I-42d CaGeN2(001) on Cm InGa3N4(010) [wurtzite (11-20)] by r²SCAN+rVV10 with HSE06 band edges → valence offset (film less substrate) -1.06 eV, conduction offset (film less substrate) 0.764 eV
cubic Si(111)/CaFe2O4-type SrIn2O4(100) heterostructure by r²SCAN+rVV10 with HSE06 band edges → valence offset (film less substrate) 2.93 eV, conduction offset (film less substrate) 0.560 eV